Calculations on orthorhombic Ti-Nb-Co-Cu compound TiNbCo2Cu [Ama2] with GAM yield an E_f of 0.1 eV/atom.
Calculations on tetragonal Ir-Pd compound IrPd2 [I4/mmm] with PET-OMat-S (machine-learned potential) yield an E_f of 0.1 eV/atom.
Calculations on tetragonal lead zirconium titanium oxide Pb2ZrTiO6 [P4/mmm] with MACE-MPA-0+D3(BJ) (machine-learned potential) yield an E_f of -2.5 eV/atom.
Calculations on hexagonal magnesium titanium boride MgTi2B6 [P6/mmm] with RPA@r²SCAN yield an E_f of -0.7 eV/atom.
Calculations on Mg2RuPdZn [Imm2] with r²SCAN yield an E_f of -0.2 eV/atom.
With rVV10, we obtain for Cu2InSn [Amm2] (remark: doubtful: it includes the strain energy of another functional's geometry) an E_f of 0.1 eV/atom.
Calculations on orthorhombic SnSTe [Aem2] with r²SCAN+rVV10 yield an E_f of -0.3 eV/atom.
Calculations on orthorhombic calcium tin oxide Ca2SnO4 [Pnma] with MACE-MPA-0 (machine-learned potential) yield an E_f of -2.6 eV/atom.
Calculations on Y3O4Br [P4/mmm] with LDA yield an E_f of -3.6 eV/atom.
With MACE-MPA-0 (machine-learned potential), we obtain for rhombohedral Y-Co-Cu compound Y3Co7Cu2 [R-3m] an E_f of -0.2 eV/atom.
Calculations on tetragonal Ti-Fe-Au compound Ti5Fe4Au [P4/mmm] with AM05 yield an E_f of -0.4 eV/atom.
Calculations on tetragonal Tl5AgO2Te [P4/mmm] with r²SCAN yield an E_f of -0.3 eV/atom.
Calculations on orthorhombic magnesium gallium telluride MgGa2Te4 [Ama2] with MACE-MPA-0 (machine-learned potential) yield an E_f of -0.5 eV/atom.
With optB88-vdW, we obtain for TlKIn2O2 [Cm] an E_f of -1.1 eV/atom.
Calculations on YInCl6 [C2/c] with rev-vdW-DF2 yield an E_f of -1.9 eV/atom.
With MACE-MPA-0 (machine-learned potential), we obtain for tetragonal Mn-Ni-Al compound MnNi5Al4 [P4/mmm] an E_f of -0.5 eV/atom.
Calculations on rhombohedral potassium copper sulfide KCu3S2 [R-3m] with vdW-DF-C09 yield an E_f of -0.5 eV/atom.
With HSE06, we obtain for Y3Co2Sn3 [C2/m] (remark: doubtful: it includes the strain energy of another functional's geometry) an E_f of -0.4 eV/atom.
Calculations on MgCrFe2B4 [Pmmm] with rVV10 yield an E_f of -0.3 eV/atom.
Calculations on CaNi2AlIn [I-4m2] with MACE-MPA-0 (machine-learned potential) yield an E_f of -0.3 eV/atom.
With r²SCAN, we obtain for rhombohedral Ga7P2N2Sb3 [R3m] an E_f of -0.1 eV/atom.
With PET-MAD-S 1.6 (machine-learned potential), we obtain for monoclinic Ga5AlP2Sb4 [C2] an E_f of -0.3 eV/atom.
Calculations on rhombohedral AuSbO2 [R-3m] with SevenNet-l3i5 (machine-learned potential) yield an E_f of -0.2 eV/atom.
Calculations on ZrSnSe4 [P2/m] with LDA (remark: doubtful: it includes the strain energy of another functional's geometry) yield an E_f of -0.8 eV/atom.
Calculations on rhombohedral radium tin chloride RaSnCl6 [R-3] with HSE06 yield an E_f of -1.6 eV/atom.
Calculations on tetragonal copper scandium telluride CuScTe2 [I-42d] with GGA-PBEsol yield an E_f of -0.6 eV/atom.
With rSCAN, we obtain for Ta5AlC2 [P-6m2] (remark: doubtful: it includes the strain energy of another functional's geometry) an E_f of -0.5 eV/atom.
With TM, we obtain for monoclinic lead selenide Pb3Se4 [C2/m] (remark: doubtful: it includes the strain energy of another functional's geometry) an E_f of -0.3 eV/atom.
With r²SCAN, we obtain for Sn3Zn4S3Se4 [R3m] (remark: doubtful: it includes the strain energy of another functional's geometry) an E_f of -0.5 eV/atom.
Calculations on tetragonal Hf4AlCN4 [I4mm] with r²SCAN yield an E_f of -1.7 eV/atom.
Calculations on hexagonal titanium cadmium phosphide Ti6Cd2P [P-62m] with r²SCAN yield an E_f of -0.3 eV/atom.
With HSE06, we obtain for BaYBi [I4/mmm] (remark: doubtful: it includes the strain energy of another functional's geometry) an E_f of -0.9 eV/atom.